Tl2Te (No. 164) / HSE06 / calculated bandgap 0.42 eV
MgCoZn11 (P-1) / r²SCAN+rVV10+SOC / N(E) within ~0.4 eV of EF 0.327 states/eV per atom
Ba2MgB2S6 (100) surface (No. 12), 14.9 Å film / rSCAN (remark: doubtful: it includes the strain energy of another functional's geometry) / surface energy σ 0.46 J m-2
Al5As4Bi (No. 82) / MGGAC (remark: doubtful) / average electron effective mass 0.33 m₀
Sc5Te2 (No. 63), neutral point defect V_Te (site 1 of 2), 28-atom cell, Sc-rich / SG4 (remark: doubtful: it includes the strain energy of another functional's geometry) / energy of formation 1.51 eV
Mg4TiIn (No. 38) / r²SCAN / N(E) within ~0.4 eV of EF 0.594 states/eV per atom / degree of spin polarisation around EF 11.95 % / largest local magnetic moment (spin contribution) 1.436 μ_B / energy relative to the composition-weighted average of Ti5In and Mg5In in their Amm2 forms 89.11 meV per atom
Ag3Sn (No. 139), point defect Zn_Ag (site 1 of 2), 1 in 24 / TM (remark: doubtful: it includes the strain energy of another functional's geometry) / substitution energy 0.30 eV
ScNi2P2 (100) surface (No. 139), 5.6 Å film / mTASK / N(E) within ~0.2 eV of EF 0.571 states/eV per atom
PdAl5 (No. 140) / HSE06 / N(E) within ~0.4 eV of EF 0.220 states/eV per atom
Cr3Si-type Mo3Al, point defect Pd_Mo, 1 in 24 / r²SCAN-L / N(E) within ~0.4 eV of EF 0.550 states/eV per atom
Zr3In, thin (0001)-oriented layer, about 10 Å thick, with Al for the outermost In / LDA / N(E) within ~0.2 eV of EF 1.516 states/eV per atom
Sc4PdIn3 (P4/mmm) / r²SCAN+D3(BJ) / N(E) within ~0.2 eV of EF 0.657 states/eV per atom
Ti3Sn (Cmcm) / r²SCAN+D3(BJ) / ΔHf -0.36 eV atom⁻¹
VF3 (001) surface (No. 62), 7.8 Å film / r²SCAN / mean distance to the closest neighbouring atom 1.850 angstrom / slab thickness between the outermost nuclei 8.100 angstrom / shortest interatomic distance 1.736 angstrom
SnSSe (C2/m), sheet, 1 layer / HSE06+D3 / VBM depth below vacuum 6.73 eV
Co2AgCu (11-20) surface (No. 166), 7.7 Å film / r²SCAN / calculated bandgap 0.00 eV
MnGaSn (001) surface (No. 139), 12.2 Å film / LDA / N(E) within ~0.2 eV of EF 0.930 states/eV per atom / degree of spin polarisation around EF -11.51 % / largest local magnetic moment (spin contribution) 2.074 μ_B
η-Fe5Si3, point defect Co_Si, 1 in 12 / HSE06 (remark: doubtful: the cells may differ in a second way, such as a distortion that only some of them made, so their differences needn't come from the stated change) / N(E) within ~0.4 eV of EF 0.239 states/eV per atom / degree of spin polarisation around EF -30.66 % / largest local magnetic moment (spin contribution) 3.129 μ_B
SrIrZn2 (No. 160) / HSE06 (remark: doubtful) / N(E) within ~0.4 eV of EF 0.372 states/eV per atom
ScZrSnC (11-20) surface (No. 186), 8.3 Å film / EV93 / calculated bandgap 0.00 eV
La2Ni3Si2 (100) surface (No. 12), 9.5 Å film / GGA-PBEsol / WF 2.51 eV
W2Se3Te (P-6m2), neutral W vacancy (site 1 of 3), 36-atom cell, from the pure elements / rVV10 / energy of formation 4.10 eV
HfAgGe2 (100) surface (No. 129), 5.8 Å film / r²SCAN / calculated bandgap 0.00 eV
Sc5Sb4S (100) surface (No. 139), 8.1 Å film / optB88-vdW (remark: doubtful: it includes the strain energy of another functional's geometry) / surface energy σ 1.08 J m-2